[HSE06] SrAgIn (space group P31m, trigonal), Li dopant on an Ag site (next to 3 In and 6 Sr), substitution level 1/9: substitutional energy = 0.34 eV
[r²SCAN] BaCaZnIn (space group F-43m, cubic): density of states N(E) averaged over approximately EF ± 0.4 eV = 0.703 states/eV per atom
[PBEsol] Ti5Sn3 (space group P6_3/mcm, hexagonal), Y dopant on a Sn site, substitution level 1/12: substitutional energy = 3.03 eV
[MVS] TlAuSe (space group C2/m), Cl substituting for Se, 1 in 12 (remark: doubtful: the average over energy may be far from the value at the Fermi level itself, and can even change the other way): density of states N(E) averaged over approximately EF ± 0.4 eV = 0.105 states/eV per atom